Task: estimate the HSE06 result for the (010) surface of BiIn3Se6 (P21/m) (6.2 Å film).
Answer: IP 5.8 eV

Q: What does LDA give for the (10-10) surface plane of NaClF2 (R-3m) (8.6-Å-thick slab)?
A: The IP is 6.9 eV.

Task: estimate the HSE06 result for the (100) surface plane of SrSbO2Cl (Cmcm) (5.6-Å-thick slab).
Answer: IP 6.8 eV

Q: What does HISS give for a (100) surface slab of MgBiS2Br (slab thickness of about 13 Å, indexed in the ordered cell, Bi atoms nearest the surface replaced with Sb)?
A: The IP is 6.5 eV.

Task: estimate the HSE06 result for the (11-20) surface plane of CdAlAsSe (R3m) (4.1-Å-thick slab).
Answer: IP 6.2 eV

Q: What does PBEsol+U give for the (010) surface of NbVO5 (P21/m) (3.7 Å film)?
A: The IP is 6.8 eV.

Q: What does HISS give for the (010) surface plane of K2AuCoO4 (Amm2) (11.1-Å-thick slab)?
A: The IP is 5.5 eV.

Q: What does HSE06 give for the (010) surface plane of AgSbS2 (silver antimony sulfide) (Pnma) (9.6-Å-thick slab)?
A: The IP is 6.1 eV.

Task: estimate the r2SCAN result for the (100) surface of Li2HgSiSe4 (I-42m) (14.3 Å film).
Answer: IP 5.2 eV

Task: estimate the HSE06 result for the (11-20) surface plane of Cs3RbK2Sb2 (P3m1) (15.4-Å-thick slab).
Answer: IP 2.5 eV

Q: What does HSEsol give for the (11-20) surface of Mg2HgZnTe4 (P3m1) (4.5 Å film)?
A: The IP is 6.2 eV.

Task: estimate the vdW-DF-cx result for the (11-20) surface plane of ScBN2 (P3m1) (4.6-Å-thick slab).
Answer: IP 3.1 eV